First-principles data

formula	symmetry	case	theory	remark	result
LaBi2	Cmcm	no spin	r2SCAN	-	crystal density 9.49 g/cm^3; E_coh per atom 3.68 eV atom⁻¹; electronic density of states at the Fermi level N(EF) 0.431 per eV per atom
neptunium oxide (NpO3)	I4/mcm	-	HSE06	-	cell volume per atom 18.0 A^3/atom
magnesium vanadium oxide (Mg3V2O8)	R-3m	-	NEVPT2	-	Ni(II) ³T2 crystal-field band energy 1.02 eV; Ni²⁺ ³A_2 → ³T_1(F) transition energy 1.74 eV; Ni²⁺ ³A_2 → ³T_1(P) transition energy 3.35 eV
WOS2	C2221	-	HSE06	-	calculated E_gap 2.00 eV
SnS with 10^17.6 sodium dopant atoms per cubic centimetre, synthesized at 295 °C with the anion share set to 1	-	-	VASP (PBEsol)	an upper limit	log10 of the compensating charge density in cm⁻³ 12
HgPtV2O8	C2/m	-	r2SCAN	-	cell volume per atom 13.7 A^3/atom
Cu-Ga compound Cu5Ga	P-62m	-	r2SCAN	-	total magnetic moment per atom 0.00 μB per atom
CuI with 10^15.1 lithium dopant atoms per cubic centimetre, synthesized at 200 °C with the anion share set to 1	-	-	HSE (33% exact exchange) defect energies in mass action	an upper limit	log10 of the compensating charge density in cm⁻³ 12